Crystal, Space group, System, Theory, Result
Ta₂W₂Co, I4/mmm, fixed Ta₂W₂Ru cell, r2SCAN meta-GGA, average nearest-neighbor distance 2.723 Å; average distance from the Co site to its 8 nearest neighbors 2.719 Å
Y2STeH2, P-3m1, on the lattice of La2STeH2, GGA-PBEsol, average nearest-neighbor distance 2.607 Å; average distance from the Y site to its 3 nearest neighbors 2.368 Å
Ti5C4N, Immm, "+2.25% biaxial strain in the (010) plane, other dimensions held", r2SCAN meta-GGA, average nearest-neighbor distance 2.153 Å; shortest N–neighbor distance in the first coordination shell 2.153 Å; maximum distance from N to its first-shell neighbors 2.223 Å
In7PAs4Sb2, R3m, "+4.5% biaxial strain in the (10-10) plane, other dimensions held", r2SCAN meta-GGA, average nearest-neighbor distance 2.728 Å; shortest In–neighbor distance in the first coordination shell 2.648 Å; maximum distance from In to its first-shell neighbors 2.965 Å
alpha-PbO, P4/nmm, "+2% uniaxial strain along [110], other dimensions held", r2SCAN+rVV10, average nearest-neighbor distance 2.326 Å; shortest Pb–neighbor distance in the first coordination shell 2.326 Å; maximum distance from Pb to its first-shell neighbors 2.326 Å
Sn₂HgSeTe₂, I4/mmm, fixed Pb₂HgSeTe₂ cell, GGA-PBEsol, average nearest-neighbor distance 2.834 Å; average distance from the Sn site to its 6 nearest neighbors 3.145 Å
LaAg₂O₄, I4₁/a, "+1.5% biaxial strain parallel to (001), zero out-of-plane strain", r2SCAN meta-GGA, average nearest-neighbor distance 2.141 Å; shortest Ag–neighbor distance in the first coordination shell 2.073 Å; maximum distance from Ag to its first-shell neighbors 2.092 Å
C₄H₉P₇, P2₁/m, fixed C₄H₉As₇ cell, r2SCAN+D3(BJ), average nearest-neighbor distance 1.391 Å
SbAs3Se6, P21/m, "+1.6% uniaxial strain along [100], other dimensions held", HSE06+D3, average nearest-neighbor distance 2.494 Å; shortest Sb–neighbor distance in the first coordination shell 2.644 Å; maximum distance from Sb to its first-shell neighbors 2.651 Å
pyrochlore Bi2Sn2O7, Fd-3m, "+2% biaxial strain in the (110) plane, other dimensions held", HSE06 hybrid DFT, average nearest-neighbor distance 2.147 Å; shortest Bi–neighbor distance in the first coordination shell 2.322 Å; maximum distance from Bi to its first-shell neighbors 2.653 Å
Hg3ZnSTe3, R3m, +1.8% shear strain between [11-20] and [0001], HSE06 hybrid DFT, average nearest-neighbor distance 2.593 Å; shortest Hg–neighbor distance in the first coordination shell 2.634 Å; maximum distance from Hg to its first-shell neighbors 2.888 Å
Ca₂NiO₄, Fd3̄m, fixed Sr₂NiO₄ cell, GGA-PBEsol, average nearest-neighbor distance 2.064 Å; average distance from the Ca site to its 6 nearest neighbors 2.444 Å
In₄Bi, P3̄m1, under +2.4% shear between [0001] and [112̄0], r2SCAN meta-GGA, average nearest-neighbor distance 3.282 Å; shortest Bi–neighbor distance in the first coordination shell 3.378 Å; maximum distance from Bi to its first-shell neighbors 3.477 Å
TaCo2Ni, I-4m2, +4.5% shear strain between [100] and [001], r2SCAN meta-GGA, average nearest-neighbor distance 2.520 Å; shortest Ta–neighbor distance in the first coordination shell 2.526 Å; maximum distance from Ta to its first-shell neighbors 2.635 Å
silicon(IV) oxide (SiO₂), P6₃22, "ε = -2.4% along [112̄0], all other strain components zero", HSE06 hybrid DFT, average nearest-neighbor distance 1.605 Å; shortest O–neighbor distance in the first coordination shell 1.602 Å; maximum distance from O to its first-shell neighbors 1.610 Å
CaScZn₂Ge₂, P3̄m1, fixed CaScCu₂Ge₂ cell, r2SCAN meta-GGA, average nearest-neighbor distance 2.613 Å; average distance from the Zn site to its 3 nearest neighbors 2.451 Å
NiRu, Pm3̄m, fixed NiCu cell, r2SCAN meta-GGA, average nearest-neighbor distance 2.422 Å; average distance from the Ru site to its 8 nearest neighbors 2.422 Å
YPd, Cmcm, fixed YCu cell, GGA-PBEsol, average nearest-neighbor distance 2.806 Å; average distance from the Pd site to its 9 nearest neighbors 2.891 Å
Pt₇Ni, Fm3̄m, "ε = -3% along [111], all other strain components zero", GGA-PBEsol, average nearest-neighbor distance 2.687 Å; shortest Pt–neighbor distance in the first coordination shell 2.687 Å; maximum distance from Pt to its first-shell neighbors 2.741 Å
Hf₂SnSe₆, C2/m, under +3.6% shear between [010] and [100], r2SCAN+rVV10, average nearest-neighbor distance 2.649 Å; shortest Hf–neighbor distance in the first coordination shell 2.636 Å; maximum distance from Hf to its first-shell neighbors 2.736 Å
lithium metaplumbate (Li₂PbO₃), Cmc2₁, fixed Li₂GeO₃ cell, GGA-PBEsol, average nearest-neighbor distance 1.859 Å; average distance from the Pb site to its 4 nearest neighbors 2.068 Å
ordered TiSe₀.₇₅Te₁.₂₅, -, "freestanding sheet, fixed Zr₄Se₃Te₅ cell", r2SCAN meta-GGA, average nearest-neighbor distance 2.684 Å; thickness between the outermost atoms 3.339 Å; average distance from the Ti site to its 6 nearest neighbors 2.747 Å
ordered HfS₁.₅Se₀.₅, R3m, fixed Mo₂S₃Se cell, r2SCAN+D3(BJ), average nearest-neighbor distance 2.486 Å; average distance from the Hf site to its 6 nearest neighbors 2.501 Å
InAl₂P₂Bi, Imm2, fixed InAl₂P₂Sb cell, HSE06 hybrid DFT, average nearest-neighbor distance 2.466 Å; average distance from the Bi site to its 4 nearest neighbors 2.716 Å